First-principles data

HISS run on Zr8C3N4O (R-3m, #166), C-site Ge, 1 in 6 finished: density of states N(E) averaged over approximately E_F ± 0.4 eV = 0.222 states/eV per atom
r²SCAN run on Ni4LaSi2 (I4/mcm, #140) finished: density of states N(E) averaged over approximately E_F ± 0.4 eV = 0.617 states/eV per atom
r²SCAN run on Co4Ru2WNb (P4mm, #99) finished: density of states N(E) averaged over approximately E_F ± 0.4 eV = 0.797 states/eV per atom
PBEsol run on SnCoMnTi (F-43m, #216), Mn-site Fe, 1 in 8 finished: density of states N(E) averaged over approximately E_F ± 0.4 eV = 0.622 states/eV per atom, spin polarisation near the Fermi level = 8.85 %, total spin moment m_s of the cell = 0.985 μ_B, highest spin magnetic moment among all atomic sites = 0.872 μ_B
optB88-vdW run on Au4Ti (C2/m, #12) finished: density of states N(E) averaged over approximately E_F ± 0.4 eV = 0.770 states/eV per atom
HISS run on W3Ta4 (I4/mmm, #139) finished: density of states N(E) averaged over approximately E_F ± 0.4 eV = 0.693 states/eV per atom
optB88-vdW run on ZnRh3La2P4 (P-4m2, #115), neutral vacancy on the Rh sublattice (5-fold site), 30-atom cell finished: density of states N(E) averaged over approximately E_F ± 0.4 eV = 0.379 states/eV per atom
r²SCAN run on W4Ti4C5 (R3m, #160), C-site B (site 2 of 3), 1 in 10 finished: density of states N(E) averaged over approximately E_F ± 0.4 eV = 0.428 states/eV per atom
PBEsol run on Al4W (P1, #1), Al-site Co (site 5 of 7), 1 in 24 finished: density of states N(E) averaged over approximately E_F ± 0.4 eV = 0.427 states/eV per atom
LDA run on TiMoPd (P4/nmm) finished: density of states N(E) averaged over approximately E_F ± 0.4 eV = 0.686 states/eV per atom
vdW-DF2 run on Hf2MoPd (Fm-3m), neutral Pd vacancy, 32-atom cell finished: density of states N(E) averaged over approximately E_F ± 0.4 eV = 0.621 states/eV per atom
SG4 run on NiCoTaSi3 (R3m, #160), Co-site Mn, 1 in 4 finished: density of states N(E) averaged over approximately E_F ± 0.4 eV = 0.304 states/eV per atom
rVV10 run on SnW2NbS8 (P3m1, #156), W-site Cr (site 2 of 2), 1 in 6 (remark: doubtful: the cells may be in different spin or electronic states, so their differences needn't come from the stated change) finished: density of states N(E) averaged over approximately E_F ± 0.4 eV = 0.263 states/eV per atom, total spin moment m_s of the cell = 0.901 μ_B
HSE06 run on ditantalum nitride (Ta2N) (P-31m, #162), Ta-site Ru, 1 in 18 finished: density of states N(E) averaged over approximately E_F ± 0.4 eV = 0.316 states/eV per atom
PBEsol run on WTi (R3, #146) finished: density of states N(E) averaged over approximately E_F ± 0.4 eV = 1.070 states/eV per atom
r²SCAN run on Co9B2Ge4 (I-42m), neutral H interstitial, 30-atom cell finished: density of states N(E) averaged over approximately E_F ± 0.4 eV = 0.477 states/eV per atom, spin polarisation near the Fermi level = -23.88 %, total spin moment m_s of the cell = 13.86 μ_B, highest spin magnetic moment among all atomic sites = 0.988 μ_B